Computed values

Task: estimate the r2SCAN+D3(BJ) result for Zr2Sn3S6Se4 (space group P3m1).
Answer: hole effective mass (harmonic mean over directions) 0.353 m₀

Q: What does PET-OMat-S (machine-learned potential) give for VGe2 (vanadium digermanide) (space group I4/mmm)?
A: The isotropic shear modulus μ (Hill approximation) is 88.87 GPa, the VRH Young's modulus is 217.2 GPa, the C11 is 199.8 GPa, the C12 is 125.0 GPa, the C13 is 75.56 GPa and the C33 is 222.9 GPa.

Q: What does DFT-HSE06 give for SnAsS3 (space group C2/m)?
A: The onset of the high-absorption region (α ≥ 10/μm) is 2.457 eV, the reflectivity at 589 nm is 31.93 %, the 589 nm refractive index is 3.598 and the extinction coefficient κ (λ = 193 nm) is 2.007.

Q: What does DFT-HSE06 give for NiCu3Al (space group I4mm) (at 2.5 GPa)?
A: The V/N is 11.8 Å³ per atom.

Task: estimate the PET-MAD-S 1.6 (machine-learned potential) result for AgPb2GaS4 (space group Pmn21).
Answer: V/N 27.5 Å³ per atom

Task: estimate the evGW0@r2SCAN result for GeI3 (space group R-3) (biaxially strained by +3% in the (10-10) plane).
Answer: calculated minimum direct band gap 4.469 eV

Q: What does r2SCAN+D3(BJ) give for TaW2SnS8 (space group P3m1) (+3% [11-20] uniaxial strain, lateral dimensions fixed)?
A: The density of states within about 0.4 eV of the Fermi energy is 0.201 states/eV per atom, the energy relative to the unstrained structure is 10.77 meV atom⁻¹ and the longitudinal stress in uniaxial tension (+) or compression (−) is 5.885 GPa.

Task: estimate the DFT-r2SCAN result for AgAuIn3 (space group P2/m).
Answer: avg. NN distance at the Ag site (11 neighbors) 3.086 Å

Q: What does SG4 give for Hf2IrPtCu2Al2 (space group P-4m2)?
A: The density of states within about 0.2 eV of the Fermi energy is 0.493 states/eV per atom.

Task: estimate the HSE06+BSE result for BaSrAl2F10 (space group C2) (lattice parameters set to BaSrGa2F10 values).
Answer: binding energy E_b of the lowest-energy direct exciton 1.870 eV and n(589 nm) with excitonic effects 1.448

Q: What does r2SCAN+D3(BJ) give for In4Ga2Se5S (space group P3m1) (+1.2% uniaxial strain along [1-100])?
A: The V/N is 27.4 Å³ per atom.

Task: estimate the DFT-r2SCAN result for A15 Nb3Pt (space group Pm-3n) (-3% equibiaxial strain in (110), other strain components zero).
Answer: average nearest-neighbor distance 2.602 Å, shortest Pt–neighbor distance in the first coordination shell 2.814 Å and longest Pt–neighbour distance in the first coordination sphere 2.871 Å